DFT results

hexagonal WSiC₂ in P6₃mc, no. 186 / GGA-PBE (remark: doubtful: it includes the strain energy of another functional's geometry) / formation energy 0.3 eV per atom
AgAl4 in I4/mmm / PET-OMAD-S (machine-learned potential) / formation energy 0.0 eV per atom